DFT results

Formula, System, Theory, Remark, Result
bare alpha-Al2O3 (1-102), "surface Al atom (bonded to 5 O, and to Cl of the adsorbate; 0.3 Å below the adsorbate-free surface's top heavy atom) beside intact adsorbed HfCl4, surface coverage 0.82 nm⁻²", r²SCAN ΔSCF on r²SCAN+rVV10 geometries, "its lab check passed, but had no case like this", Al 2p3/2 core-level shift with respect to the substrate line 0.46 eV; initial-state component of the Al 2p3/2 binding energy shift with respect to the substrate line 0.51 eV; relaxation contribution to the Al 2p3/2 chemical shift with respect to the substrate peak -0.05 eV
AlN(0001) surface with three F atoms per four surface Al atoms, "surface Al atom (bonded to 3 N and F; 1.8 Å below the adsorbate-free surface's top heavy atom) beside reacted SiH2Cl2 (split into ClH2Si (on Al and F) and Cl (on Al)), surface coverage 1.00 nm⁻²", PBEsol ΔSCF on r²SCAN+rVV10 geometries, "its lab check passed, but had no case like this; the slab has an unscreened polarization field; the slab's own field lowers the top's lines by roughly 0.55 eV against the substrate's; other products may be lower", Al 2p3/2 core-level shift with respect to the substrate line 0.81 eV